Computed values

## tetragonal Li2SrPaF8 (I-4, no. 82)
r²SCAN shifted to the HSE06 gap results
optical absorption edge at 1 μm⁻¹ (direct transitions only): 4.02 eV
computed absorption onset relative to the band gap: 0.65 eV
optical absorption edge at 10 μm⁻¹ (direct transitions only): 6.05 eV
589 nm absorption coefficient due to k-conserving transitions: 0.00 per μm
theoretical maximum power conversion efficiency of a 0.5 μm thick solar cell from direct absorption: 0.2 %

## Cs3Mo2Br9 (P63/mmc)
r²SCAN+U+rVV10 shifted to the HSE06 gap results
optical absorption edge at 1 μm⁻¹ (direct transitions only): 3.55 eV
computed absorption onset relative to the band gap: 0.24 eV
optical absorption edge at 10 μm⁻¹ (direct transitions only): 4.21 eV
589 nm absorption coefficient due to k-conserving transitions: 0.00 per μm
theoretical maximum power conversion efficiency of a 0.5 μm thick solar cell from direct absorption: 1.1 %

## triclinic Na8Mn4O11 (P1, no. 1)
r²SCAN+U shifted to the HSE06 gap results
optical absorption edge at 1 μm⁻¹ (direct transitions only): 3.16 eV
computed absorption onset relative to the band gap: 0.13 eV
optical absorption edge at 10 μm⁻¹ (direct transitions only): 3.92 eV
589 nm absorption coefficient due to k-conserving transitions: 0.00 per μm
theoretical maximum power conversion efficiency of a 0.5 μm thick solar cell from direct absorption: 2.6 %

## monoclinic C10H12O4 (P21/c, no. 14)
r²SCAN+rVV10 shifted to the HSE06 gap results
optical absorption edge at 1 μm⁻¹ (direct transitions only): 7.06 eV
computed absorption onset relative to the band gap: 0.07 eV
optical absorption edge at 10 μm⁻¹ (direct transitions only): 7.47 eV
589 nm absorption coefficient due to k-conserving transitions: 0.00 per μm
theoretical maximum power conversion efficiency of a 0.5 μm thick solar cell from direct absorption: 0.0 %

## monoclinic CaMgVO4F (C2/c, no. 15)
r²SCAN shifted to the HSE06 gap results
optical absorption edge at 1 μm⁻¹ (direct transitions only): 5.51 eV
computed absorption onset relative to the band gap: 0.02 eV
optical absorption edge at 10 μm⁻¹ (direct transitions only): 5.66 eV
589 nm absorption coefficient due to k-conserving transitions: 0.00 per μm
theoretical maximum power conversion efficiency of a 0.5 μm thick solar cell from direct absorption: 0.0 %

## monoclinic NaMnBrF2 (P21/m, no. 11)
r²SCAN+U shifted to the HSE06 gap results
optical absorption edge at 1 μm⁻¹ (direct transitions only): 5.09 eV
computed absorption onset relative to the band gap: 0.20 eV
optical absorption edge at 10 μm⁻¹ (direct transitions only): 5.93 eV
589 nm absorption coefficient due to k-conserving transitions: 0.00 per μm
theoretical maximum power conversion efficiency of a 0.5 μm thick solar cell from direct absorption: 0.0 %

## monoclinic VB2O4 (C2/c, no. 15)
r²SCAN+U shifted to the HSE06 gap results
optical absorption edge at 1 μm⁻¹ (direct transitions only): 4.95 eV
computed absorption onset relative to the band gap: 0.09 eV
optical absorption edge at 10 μm⁻¹ (direct transitions only): 5.79 eV
589 nm absorption coefficient due to k-conserving transitions: 0.00 per μm
theoretical maximum power conversion efficiency of a 0.5 μm thick solar cell from direct absorption: 0.0 %

## orthorhombic K2AgF3 (Immm, no. 71)
r²SCAN shifted to the HSE06 gap results
optical absorption edge at 1 μm⁻¹ (direct transitions only): 5.06 eV
computed absorption onset relative to the band gap: 0.92 eV
optical absorption edge at 10 μm⁻¹ (direct transitions only): 7.07 eV
589 nm absorption coefficient due to k-conserving transitions: 0.00 per μm
theoretical maximum power conversion efficiency of a 0.5 μm thick solar cell from direct absorption: 0.0 %

## orthorhombic C10H10CoI (Cmcm, no. 63)
r²SCAN+rVV10 shifted to the HSE06 gap results
optical absorption edge at 1 μm⁻¹ (direct transitions only): 2.87 eV
computed absorption onset relative to the band gap: 0.05 eV
optical absorption edge at 10 μm⁻¹ (direct transitions only): 4.98 eV
589 nm absorption coefficient due to k-conserving transitions: 0.00 per μm
theoretical maximum power conversion efficiency of a 0.5 μm thick solar cell from direct absorption: 5.3 %

## rhombohedral Lu(OH)3 (R-3, no. 148)
r²SCAN shifted to the HSE06 gap results
optical absorption edge at 1 μm⁻¹ (direct transitions only): 6.71 eV
computed absorption onset relative to the band gap: 0.12 eV
optical absorption edge at 10 μm⁻¹ (direct transitions only): 8.39 eV
589 nm absorption coefficient due to k-conserving transitions: 0.00 per μm
theoretical maximum power conversion efficiency of a 0.5 μm thick solar cell from direct absorption: 0.0 %

## monoclinic C16H18FNO2 (C2, no. 5)
r²SCAN+rVV10 shifted to the HSE06 gap results
optical absorption edge at 1 μm⁻¹ (direct transitions only): 5.11 eV
computed absorption onset relative to the band gap: 0.05 eV
optical absorption edge at 10 μm⁻¹ (direct transitions only): 5.33 eV
589 nm absorption coefficient due to k-conserving transitions: 0.00 per μm
theoretical maximum power conversion efficiency of a 0.5 μm thick solar cell from direct absorption: 0.0 %

## Cs2CdBrCl3 (Immm)
r²SCAN+rVV10 shifted to the HSE06 gap results
optical absorption edge at 1 μm⁻¹ (direct transitions only): 4.76 eV
computed absorption onset relative to the band gap: 0.71 eV
optical absorption edge at 10 μm⁻¹ (direct transitions only): 5.08 eV
589 nm absorption coefficient due to k-conserving transitions: 0.00 per μm
theoretical maximum power conversion efficiency of a 0.5 μm thick solar cell from direct absorption: 0.0 %

## rhombohedral K5H4Cl (R-3m, no. 166)
r²SCAN shifted to the HSE06 gap results
optical absorption edge at 1 μm⁻¹ (direct transitions only): 4.68 eV
computed absorption onset relative to the band gap: 0.00 eV
optical absorption edge at 10 μm⁻¹ (direct transitions only): 4.73 eV
589 nm absorption coefficient due to k-conserving transitions: 0.00 per μm
theoretical maximum power conversion efficiency of a 0.5 μm thick solar cell from direct absorption: 0.0 %

## triclinic Rb-feldspar (RbAlSi3O8)
r²SCAN shifted to the HSE06 gap results
optical absorption edge at 1 μm⁻¹ (direct transitions only): 7.76 eV
computed absorption onset relative to the band gap: 0.96 eV
optical absorption edge at 10 μm⁻¹ (direct transitions only): 8.82 eV
589 nm absorption coefficient due to k-conserving transitions: 0.00 per μm
theoretical maximum power conversion efficiency of a 0.5 μm thick solar cell from direct absorption: 0.0 %

## triclinic Li2LaAlH8 (P-1, no. 2)
r²SCAN shifted to the HSE06 gap results
optical absorption edge at 1 μm⁻¹ (direct transitions only): 3.53 eV
computed absorption onset relative to the band gap: 0.89 eV
optical absorption edge at 10 μm⁻¹ (direct transitions only): 3.80 eV
589 nm absorption coefficient due to k-conserving transitions: 0.00 per μm
theoretical maximum power conversion efficiency of a 0.5 μm thick solar cell from direct absorption: 2.7 %

## rhombohedral KInCr2O8 (R-3, no. 148)
r²SCAN shifted to the HSE06 gap results
optical absorption edge at 1 μm⁻¹ (direct transitions only): 4.11 eV
computed absorption onset relative to the band gap: 0.05 eV
optical absorption edge at 10 μm⁻¹ (direct transitions only): 4.26 eV
589 nm absorption coefficient due to k-conserving transitions: 0.00 per μm
theoretical maximum power conversion efficiency of a 0.5 μm thick solar cell from direct absorption: 0.0 %

## trigonal BiZrSbO6 (P-31c, no. 163)
r²SCAN shifted to the HSE06 gap + spin-orbit coupling results
optical absorption edge at 1 μm⁻¹ (direct transitions only): 3.33 eV
computed absorption onset relative to the band gap: 0.18 eV
optical absorption edge at 10 μm⁻¹ (direct transitions only): 4.05 eV
589 nm absorption coefficient due to k-conserving transitions: 0.00 per μm
theoretical maximum power conversion efficiency of a 0.5 μm thick solar cell from direct absorption: 2.1 %

## monoclinic CsRbTl2F4 (P2/m, no. 10)
r²SCAN shifted to the HSE06 gap results
optical absorption edge at 1 μm⁻¹ (direct transitions only): 4.68 eV
computed absorption onset relative to the band gap: 0.21 eV
optical absorption edge at 10 μm⁻¹ (direct transitions only): 5.05 eV
589 nm absorption coefficient due to k-conserving transitions: 0.00 per μm
theoretical maximum power conversion efficiency of a 0.5 μm thick solar cell from direct absorption: 0.0 %

## monoclinic Ba2CrCl6 (P21/c, no. 14)
r²SCAN+U+rVV10 shifted to the HSE06 gap results
optical absorption edge at 1 μm⁻¹ (direct transitions only): 3.50 eV
computed absorption onset relative to the band gap: 0.07 eV
optical absorption edge at 10 μm⁻¹ (direct transitions only): 5.98 eV
589 nm absorption coefficient due to k-conserving transitions: 0.00 per μm
theoretical maximum power conversion efficiency of a 0.5 μm thick solar cell from direct absorption: 0.5 %

## triclinic Li2ZnGeBr6 (P1, no. 1)
r²SCAN+rVV10 shifted to the HSE06 gap results
optical absorption edge at 1 μm⁻¹ (direct transitions only): 4.19 eV
computed absorption onset relative to the band gap: 0.21 eV
optical absorption edge at 10 μm⁻¹ (direct transitions only): 4.26 eV
589 nm absorption coefficient due to k-conserving transitions: 0.00 per μm
theoretical maximum power conversion efficiency of a 0.5 μm thick solar cell from direct absorption: 0.0 %

## triclinic C16H12BrNO3 (P-1, no. 2)
r²SCAN+rVV10 shifted to the HSE06 gap results
optical absorption edge at 1 μm⁻¹ (direct transitions only): 3.49 eV
computed absorption onset relative to the band gap: 0.05 eV
optical absorption edge at 10 μm⁻¹ (direct transitions only): 4.18 eV
589 nm absorption coefficient due to k-conserving transitions: 0.00 per μm
theoretical maximum power conversion efficiency of a 0.5 μm thick solar cell from direct absorption: 0.8 %

## trigonal BaPdMoO6 (P312, no. 149)
r²SCAN shifted to the HSE06 gap results
optical absorption edge at 1 μm⁻¹ (direct transitions only): 2.93 eV
computed absorption onset relative to the band gap: 0.06 eV
optical absorption edge at 10 μm⁻¹ (direct transitions only): 3.31 eV
589 nm absorption coefficient due to k-conserving transitions: 0.00 per μm
theoretical maximum power conversion efficiency of a 0.5 μm thick solar cell from direct absorption: 5.3 %

## orthorhombic FrTbCdSe3 (Cmcm, no. 63)
r²SCAN+rVV10 shifted to the HSE06 gap results
remark: 4f levels left out
optical absorption edge at 1 μm⁻¹ (direct transitions only): 3.06 eV
computed absorption onset relative to the band gap: 0.11 eV
optical absorption edge at 10 μm⁻¹ (direct transitions only): 3.55 eV
589 nm absorption coefficient due to k-conserving transitions: 0.00 per μm
theoretical maximum power conversion efficiency of a 0.5 μm thick solar cell from direct absorption: 4.0 %

## triclinic PbAsF5 (P1, no. 1)
r²SCAN shifted to the HSE06 gap results
optical absorption edge at 1 μm⁻¹ (direct transitions only): 5.98 eV
computed absorption onset relative to the band gap: 0.27 eV
optical absorption edge at 10 μm⁻¹ (direct transitions only): 6.53 eV
589 nm absorption coefficient due to k-conserving transitions: 0.00 per μm
theoretical maximum power conversion efficiency of a 0.5 μm thick solar cell from direct absorption: 0.0 %